Simulation summary

At the ωB97X-D3(BJ) level, the gas-phase addition reaction Ir[MeC(NMe)2](CO) + CH₃OH → IrH[MeC(NMe)2](CH₃O)(CO) (Me-amd: N,N'-dimethylacetamidinate) shows a product O-H distance for the bond that was broken of 2.96 Å, a Mayer bond order (MBO) of the cleaved O–H bond in the product of 0.04, a length of the newly formed Ir–O bond in the product of 1.94 Å, a product Mayer bond order for the newly created Ir–O bond of 0.81, a length of the newly formed Ir–H bond in the product of 1.54 Å and a product Mayer bond order for the newly created Ir–H bond of 0.95.